DFT results

r2SCAN+U gives SrNi(SO4)2 (R-3, #148) a linear pressure coefficient of E_g of 16.0 meV/GPa, a calculated slope of E_g versus the natural logarithm of volume of -1.07 eV, a calculated derivative of the smallest direct gap with respect to ln V of -1.70 eV, a logarithmic derivative of the magnetic moment with respect to volume of -0.01 and an incompressibility K of 66.8 GPa.
r2SCAN gives the La-Pt-Ga-Al compound La2Pt3Ga4Al (P-4m2, #115) a 5d-projected local density of states at the Fermi level per eV per lanthanum atom of 0.79, a 4f-projected local density of states at the Fermi level per eV per lanthanum atom of 0.094, a 5d-projected local density of states at the Fermi level per eV per platinum atom of 0.29, a 4s-projected local density of states at the Fermi level per eV per gallium atom of 0.036, a 4p-projected local density of states at the Fermi level per eV per gallium atom of 0.52 and a 3p-projected local density of states at the Fermi level per eV per aluminum atom of 0.26.
r2SCAN+rVV10 shifted to the HSE06 gap predicts that C20H14I2N4O2 (P-1, #2) has a calculated absorption onset energy minus bandgap of 0.28 eV, an absorption threshold for vertical transitions at α = 10 μm⁻¹ of 3.50 eV, an absorption coefficient at 589 nm from direct transitions of 0.00 per μm and a theoretical maximum power conversion efficiency of a 0.5 μm thick solar cell from direct absorption of 1.6 %.
r2SCAN+U shifted to the HSE06 gap predicts that barium calcium cobalt fluoride (BaCa2CoF8) (P2/m, #10) has a refractive index n (λ → ∞) of 1.52, a high-frequency dielectric constant of 2.30, a RI at 589 nm of 1.52, a birefringence in the long-wavelength limit of 0.012, an optical anisotropy Δn (589 nm) of 0.012 and an Abbe number V_d of 83.
r2SCAN+rVV10 shifted to the HSE06 gap gives C8H10O8 (P21/c) an absorption threshold for vertical transitions at α = 1 μm⁻¹ of 3.05 eV, a calculated absorption onset energy minus bandgap of 0.08 eV, an absorption threshold for vertical transitions at α = 10 μm⁻¹ of 3.05 eV, an absorption coefficient at 589 nm from direct transitions of 0.00 per μm and a theoretical maximum power conversion efficiency of a 0.5 μm thick solar cell from direct absorption of 3.2 %.
r2SCAN+rVV10 gives potassium silver iridium chloride (KAg2IrCl6) (R-3, #148) an enthalpy of formation of -1.01 eV/atom.
r2SCAN+U shifted to the HSE06 gap predicts that K2Zn4Mn2Si4O15 (Imm2) has a refractive index n (λ → ∞) of 1.65, a high-frequency dielectric constant of 2.72, a RI at 589 nm of 1.67, a birefringence in the long-wavelength limit of 0.010, an optical anisotropy Δn (589 nm) of 0.009 and an Abbe number V_d of 47.
r2SCAN+rVV10 predicts that PdCrTe4 (P2/m) has a single-crystal elastic constant C46 of 6.9 GPa.
r2SCAN gives Zr3PN (Cmcm, #63) an unscreened Drude plasma energy of 3.14 eV, a minimum Drude plasma frequency over polarization directions of 2.09 eV, a lowest plasmon energy ħω_pl of 18.87 eV, a −Re(ε)/Im(ε) at a wavelength of 633 nm of 0.08, a solar absorptance α_s (opaque) of 43 % and a T_lum (film thickness 10 nm) of 25 %.
r2SCAN shifted to the HSE06 gap predicts that Na2Dy2B2TeO10 (P21/c, #14) has a refractive index n (λ → ∞) of 1.75, a high-frequency dielectric constant of 3.08, a RI at 589 nm of 1.78, a birefringence in the long-wavelength limit of 0.017, an optical anisotropy Δn (589 nm) of 0.018 and an Abbe number V_d of 51.
r2SCAN predicts that CaBiTaO6 (P-31c) has a VB1–VB2 splitting of 0.00 eV.
HSE06 gives Rb2RuBr2Cl4 (I4/mmm) a calculated minimum direct band gap of 1.65 eV.